First-principles data

When Al(N(CH3)2)(CH3)2 adsorbed on Mo(321) is calculated with detailed balance with unit sticking on optB88-vdW//rev-vdW-DF2 (remark: the same calculation in rev-vdW-DF2 missed its lab check on binding energies; some starts fell apart, so it may be short-lived), the log10 of the desorption rate constant in s⁻¹ (200 °C) is -11.9, the log10 of the desorption rate constant in s⁻¹ (300 °C) is -6.5 and the log10 of the desorption rate constant in s⁻¹ (400 °C) is -2.7.
We ran detailed balance with unit sticking on r²SCAN+rVV10//rev-vdW-DF2 on the SiCl3N(CH3)2 adsorbate on a Mo/Si-terminated (110) slab of tetragonal MoSi2 (remark: the same calculation in rev-vdW-DF2 missed its lab check on binding energies) and found that its log10 of the desorption rate constant in s⁻¹ (200 °C) is 2.6, its log10 of the desorption rate constant in s⁻¹ (300 °C) is 5.3 and its log10 of the desorption rate constant in s⁻¹ (400 °C) is 7.2.
We ran detailed balance with unit sticking on r²SCAN+rVV10//rev-vdW-DF2 on CH3 adsorbed on Ir(211) (remark: the same calculation in rev-vdW-DF2 missed its lab check on binding energies) and found that its log10 of the desorption rate constant in s⁻¹ (200 °C) is -11.8, its log10 of the desorption rate constant in s⁻¹ (300 °C) is -6.9 and its log10 of the desorption rate constant in s⁻¹ (400 °C) is -3.5.
When Ni(CO)4/NiAl(110) with mixed Al/Ni termination is calculated with detailed balance with unit sticking on r²SCAN+rVV10//rev-vdW-DF2 (remark: the same calculation in rev-vdW-DF2 missed its lab check on binding energies), the log10 of the desorption rate constant in s⁻¹ (200 °C) is 9.1, the log10 of the desorption rate constant in s⁻¹ (300 °C) is 10.4 and the log10 of the desorption rate constant in s⁻¹ (400 °C) is 11.3.
When adsorbed BH2Cl on Ru(0001) is calculated with detailed balance with unit sticking on optB88-vdW//rev-vdW-DF2 (remark: the same calculation in rev-vdW-DF2 missed its lab check on binding energies), the log10 of the desorption rate constant in s⁻¹ (200 °C) is -8.5, the log10 of the desorption rate constant in s⁻¹ (300 °C) is -4.0 and the log10 of the desorption rate constant in s⁻¹ (400 °C) is -0.9.
We ran detailed balance with unit sticking on r²SCAN+rVV10//rev-vdW-DF2 on Si(CH3)3(N(C(CH3)(NCH3))(CH3)) adsorbed on Cu(111) (remark: the same calculation in rev-vdW-DF2 missed its lab check on binding energies) and found that its log10 of the desorption rate constant in s⁻¹ (200 °C) is 6.3, its log10 of the desorption rate constant in s⁻¹ (300 °C) is 8.5 and its log10 of the desorption rate constant in s⁻¹ (400 °C) is 10.1.
When HCl/CoSi2(110) with mixed Co/Si termination is calculated with detailed balance with unit sticking on optB88-vdW//rev-vdW-DF2 (remark: the same calculation in rev-vdW-DF2 missed its lab check on binding energies), the log10 of the desorption rate constant in s⁻¹ (200 °C) is 11.3, the log10 of the desorption rate constant in s⁻¹ (300 °C) is 11.7 and the log10 of the desorption rate constant in s⁻¹ (400 °C) is 12.0.
We ran detailed balance with unit sticking on RPBE//rev-vdW-DF2 on CH3NCH2 adsorbed on Si/Ti-terminated C54-TiSi2(131) (axes a < b < c) (remark: the same calculation in rev-vdW-DF2 missed its lab check on binding energies) and found that its log10 of the desorption rate constant in s⁻¹ (200 °C) is 5.9, its log10 of the desorption rate constant in s⁻¹ (300 °C) is 8.0 and its log10 of the desorption rate constant in s⁻¹ (400 °C) is 9.5.
We ran detailed balance with unit sticking on optB88-vdW//rev-vdW-DF2 on CH3C(CH2)NH2 on Mo/N-terminated β-Mo2N(001) (remark: the same calculation in rev-vdW-DF2 missed its lab check on binding energies) and found that its log10 of the desorption rate constant in s⁻¹ (200 °C) is -4.1, its log10 of the desorption rate constant in s⁻¹ (300 °C) is -0.1 and its log10 of the desorption rate constant in s⁻¹ (400 °C) is 2.6.
We ran detailed balance with unit sticking on rev-vdW-DF2 on cyclic C(CH2)CHCHCHCH adsorbed on the Rh(111) surface (remark: this method missed its lab check on binding energies) and found that its log10 of the desorption rate constant in s⁻¹ (200 °C) is -20.3, its log10 of the desorption rate constant in s⁻¹ (300 °C) is -13.5 and its log10 of the desorption rate constant in s⁻¹ (400 °C) is -8.8.
We ran detailed balance with unit sticking on RPBE//rev-vdW-DF2 on Al(CH3CH(CH2)CH3)F2 adsorbed at the Al/Rh-terminated (110) face of RhAl (remark: the same calculation in rev-vdW-DF2 missed its lab check on binding energies) and found that its log10 of the desorption rate constant in s⁻¹ (200 °C) is 8.4, its log10 of the desorption rate constant in s⁻¹ (300 °C) is 10.1 and its log10 of the desorption rate constant in s⁻¹ (400 °C) is 11.3.
We ran detailed balance with unit sticking on rev-vdW-DF2 on AlCl2I/CoAl(110) with mixed Al/Co termination (remark: this method missed its lab check on binding energies; a pose with a barely broken bond is lower; some starts fell apart, so it may be short-lived) and found that its log10 of the desorption rate constant in s⁻¹ (200 °C) is -8.5, its log10 of the desorption rate constant in s⁻¹ (300 °C) is -4.2 and its log10 of the desorption rate constant in s⁻¹ (400 °C) is -1.1.
We ran detailed balance with unit sticking on r²SCAN+rVV10//rev-vdW-DF2 on CH3F/IrAl(110) with mixed Al/Ir termination (remark: the same calculation in rev-vdW-DF2 missed its lab check on binding energies) and found that its log10 of the desorption rate constant in s⁻¹ (200 °C) is 11.5, its log10 of the desorption rate constant in s⁻¹ (300 °C) is 12.0 and its log10 of the desorption rate constant in s⁻¹ (400 °C) is 12.3.
When adsorbed CH3C(CH2)NH2 on Co(0001) is calculated with detailed balance with unit sticking on r²SCAN+rVV10//rev-vdW-DF2 (remark: the same calculation in rev-vdW-DF2 missed its lab check on binding energies), the log10 of the desorption rate constant in s⁻¹ (200 °C) is 1.5, the log10 of the desorption rate constant in s⁻¹ (300 °C) is 4.5 and the log10 of the desorption rate constant in s⁻¹ (400 °C) is 6.5.
We ran detailed balance with unit sticking on r²SCAN+rVV10//rev-vdW-DF2 on SiCl3CH3 adsorbate on Ni-terminated δ-Ni2Si(100) (lattice axes b < a < c) (remark: the same calculation in rev-vdW-DF2 missed its lab check on binding energies) and found that its log10 of the desorption rate constant in s⁻¹ (200 °C) is 4.0, its log10 of the desorption rate constant in s⁻¹ (300 °C) is 6.1 and its log10 of the desorption rate constant in s⁻¹ (400 °C) is 7.6.
We ran detailed balance with unit sticking on r²SCAN+rVV10//rev-vdW-DF2 on atomic F surface species on the Si-terminated (110) face of Mo5Si3 (remark: the same calculation in rev-vdW-DF2 missed its lab check on binding energies) and found that its log10 of the desorption rate constant in s⁻¹ (200 °C) is -37.3, its log10 of the desorption rate constant in s⁻¹ (300 °C) is -28.3 and its log10 of the desorption rate constant in s⁻¹ (400 °C) is -21.9.